DFT results

According to DFT (PBEsol), Ge_Sb in In2AgAu7Sb2 in C2/m, No. 12 (substitution level 1/4) has a DOS within ~0.4 eV of EF of 0.386 states/eV per atom.